First-principles data

Calculations on p-type carriers in C6H4AgN5 in #2 with r2SCAN + SOC (remark: The holes are so heavy that they may hop rather than move in bands, which the calculation assumes) yield a Seebeck coefficient at 600 K (doping 1e+18 per cm³) of 785 μV/K, a Seebeck coefficient at 600 K (doping 1e+19 per cm³) of 586 μV/K, a Seebeck coefficient at 600 K (doping 1e+20 per cm³) of 388 μV/K and a Seebeck coefficient at 600 K (doping 1e+21 per cm³) of 189 μV/K.

Calculations on p-type carriers in sodium hexafluoroplatinate in #150 with r2SCAN + SOC (remark: The holes are so heavy that they may hop rather than move in bands, which the calculation assumes) yield a Seebeck coefficient at 600 K (doping 1e+18 per cm³) of 811 μV/K, a Seebeck coefficient at 600 K (doping 1e+19 per cm³) of 612 μV/K, a Seebeck coefficient at 600 K (doping 1e+20 per cm³) of 413 μV/K and a Seebeck coefficient at 600 K (doping 1e+21 per cm³) of 209 μV/K.

Calculations on n-type conduction in YGaF6 in #225 with HSE06 + SOC yield a Seebeck coefficient at 600 K (doping 1e+18 per cm³) of -517 μV/K, a Seebeck coefficient at 600 K (doping 1e+19 per cm³) of -320 μV/K and a Seebeck coefficient at 600 K (doping 1e+20 per cm³) of -141 μV/K.

With HSE06 + SOC, we obtain for electrons in Sr3Ga2P4 in Pnnm a Seebeck coefficient at 600 K (doping 1e+18 per cm³) of -567 μV/K, a Seebeck coefficient at 600 K (doping 1e+19 per cm³) of -370 μV/K, a Seebeck coefficient at 600 K (doping 1e+20 per cm³) of -178 μV/K and a Seebeck coefficient at 600 K (doping 1e+21 per cm³) of -29 μV/K.